Calculated properties

We ran DFT-PBE on a scandium substitutional on titanium (Sc_{Ti}) (site 2 of 2) in Ti₄Si₃Ge (Fmmm) (substitution level 1/16) (remark: doubtful: it includes the strain energy of another functional's geometry) and found that its substitutional energy is 0.1 eV.
When a selenium substitutional on chlorine (Se_{Cl}) in a sheet of VOCl (25% Se doping) is calculated with DFT (r2SCAN), the average DOS within approximately ±0.4 eV of the Fermi level is 0.361 states/eV per atom, the degree of spin polarisation around E_F is 99.99 %, the total magnetic moment per cell is 7 μB and the largest on-site spin moment is 1.792 μB.
We ran hybrid DFT (HSE06) on a thin (001)-oriented layer of Sc₂InN₃ (thickness ≈ 10 Å, indexed as {110} in the underlying cubic cell, Al substituted for the outermost Sc) and found that its CBM depth below vacuum is 4.5 eV.
When a magnesium substitutional on aluminum (Mg_{Al}) (site 3 of 3) in GaAlAs₂ (P3m1) (substitution level 1/9) is calculated with DFT (r2SCAN), the cell length a is 4.003 angstrom, the c-axis length is 19.89 angstrom, the doped-site bond distance d_avg, averaged over the 4 nearest neighbours is 2.564 angstrom and the change in cell volume per atom is 0.819 %.
When a neutral niobium vacancy defect (Vac_{Nb}) in A15 Nb₃Ge (Pm3̄n) (32-atom supercell) is calculated with DFT-PBEsol, the mean radial shift ⟨Δr⟩ of the defect's first neighbours (negative if inward) is 0.003 angstrom and the maximum displacement of a host atom from its unrelaxed position is 0.197 angstrom.
When a neutral gold-on-lithium antisite defect (Au_{Li}) (next to 4 Ge and 4 Li) in Li₂AuGe (F4̄3m) (32 atoms per supercell, pure elements as reference) is calculated with PBE+D3(BJ) (remark: doubtful: it includes the strain energy of another functional's geometry), the formation energy is 1.0 eV.
When the (101̄0) surface plane of TiTaC₂ (R3̄m) (5.4 Å thick) is calculated with DFT-PBEsol, the E_vac − E_F is 4.3 eV.
When the (112̄0) surface plane of TiNbCN (R3m) (6.1 Å thick) is calculated with DFT-PBE, the average DOS within approximately ±0.2 eV of the Fermi level is 0.446 states/eV per atom.